1. gas-phase reaction Si(OCH3)3(CH2CH2CH3) + SiH3NHSiH3 → Si(OCH3)2(N(SiH3)2)(CH2CH2CH3) + CH3OH, second reactant: a molecular model of an imide bridge; surface modeled: silicon nitride: transition-state theory with Eckart tunneling on ωB97M-V//ωB97X-D3(BJ) (remark: not checked against measurements) log10(k∞/cm³ molecule⁻¹ s⁻¹) at 100 °C -35.5, log10(k∞/cm³ molecule⁻¹ s⁻¹) at 200 °C -31.6, log10(k∞/cm³ molecule⁻¹ s⁻¹) at 300 °C -29.0, log10(k∞/cm³ molecule⁻¹ s⁻¹) at 400 °C -27.2
2. gas-phase conversion of TiI4 to Ti(OOH)I3 via protonolysis by H2O2 with release of HI: transition-state theory with Eckart tunneling on PBE0-D3(BJ)//ωB97X-D3(BJ) (remark: the same calculation in ωB97M-V missed its lab check on rates) log10(k∞/cm³ molecule⁻¹ s⁻¹) at 100 °C -14.7, log10(k∞/cm³ molecule⁻¹ s⁻¹) at 200 °C -14.6, log10(k∞/cm³ molecule⁻¹ s⁻¹) at 300 °C -14.5, log10(k∞/cm³ molecule⁻¹ s⁻¹) at 400 °C -14.4